DFT results

Formula & Symmetry & Case & Functional & Remark & Result & expt. \\
\hline
AlTi3B & Pm-3m, no. 221 & - & HSE06 & - & density of states within about 0.2 eV of the Fermi level 0.419 states/eV per atom & - \\
ZrSr6O8 & Fm-3m, no. 225 & under uniaxial strain of +3% in the [111] direction & r2SCAN & - & calculated band gap 4.20 eV & - \\
AuAg2Ti & I4/mmm, no. 139 & - & HSE06 & doubtful: it relaxed to a cell whose proportions differ from the given one's by over 8%; without LO-TO splitting & top optical phonon 208 cm-1 & - \\
zinc-blende InP & F-43m & - & GLLB-SC & - & calculated band gap 1.36 eV & band gap = 1.3 eV (sphalerite) \\
InAlCdGeSbAs3 & P1, no. 1 & - & HSE06 & - & hole mass (harmonic mean over directions) 0.123 m_e; energy of mixing from CdIn2GeSbAs3 and CdAl2GeSbAs3 in the Cm structure -2.054 meV/atom & - \\
Ni2La2GeSi & P-6m2, no. 187 & - & PBEsol & - & lowest optical phonon at the zone centre (negative if imaginary) 75.99 cm⁻¹; resistivity from phonons at 300 K (in the basal plane) 42.44 μΩ cm; resistivity from phonons at 300 K (along c) 159.9 μΩ cm; electron-phonon coupling constant λ 0.844; electrons' mean free path at 300 K 2.492 nm & - \\
β-brass (ZnCu) & - & - & PBEsol & - & density of states within about 0.4 eV of the Fermi level 0.245 states/eV per atom; shear modulus (Hill average) 38.27 GPa; Young's modulus (Hill average) 105.3 GPa; elastic constant C11 148.7 GPa; elastic constant C12 136.7 GPa; elastic constant C44 100.6 GPa & shear modulus = 36.9 GPa (298 K, Hill average of single-crystal elastic constants, ultrasonic), C11 = 129.1 GPa (bcc, single crystal, ordered), C12 = 110 GPa (B2, single crystal, 298 K), C44 = 82.4 GPa (298 K, adiabatic); ZnCu (bcc): Young's modulus = 98.067 GPa (polycrystal) \\
InNb2C & R3m, no. 160 & - & BEEF-vdW & - & density of states within about 0.2 eV of the Fermi level 0.439 states/eV per atom; mean Fermi velocity 4.301 10⁵ m/s & - \\
hexagonal InGaO3 & P63/mmc & - & CHGNet 0.3.0 (machine-learned potential) & without LO-TO splitting & top optical phonon 569 cm-1 & - \\
SrGeSSe & P4/mmm & - & PET-OMat-S (machine-learned potential) & without LO-TO splitting & top optical phonon 257 cm-1 & - \\
InZnSc2 & P4/mmm, no. 123 & - & r2SCAN+SOC & - & energy of formation -0.50 eV/atom & - \\
Ga3InBa & I-4m2, no. 119 & - & PET-MAD-S 1.6 (machine-learned potential) & without LO-TO splitting & top optical phonon 200 cm-1 & - \\
Al4PAs3 & Pm, no. 6 & - & r2SCAN & - & lattice constant a 6.524 Å; lattice constant b 3.970 Å; lattice constant c 6.871 Å; density 3.393 g/cm³; mean distance to the nearest neighbour 2.415 Å; β of the conventional cell 90.00 ° & - \\
Sr3Al2As3P & C2 & -1.2% uniaxial strain along [100] & BEEF-vdW & - & calculated smallest direct gap 1.415 eV & - \\
BiIn2SbS4 & P2/m, no. 10 & - & HSE06 & - & energy of formation -0.28 eV/atom & - \\
Ga2Ir & Immm, no. 71 & - & r2SCAN-L & - & density of states within about 0.2 eV of the Fermi level 0.249 states/eV per atom; mean Fermi velocity 6.755 10⁵ m/s & - \\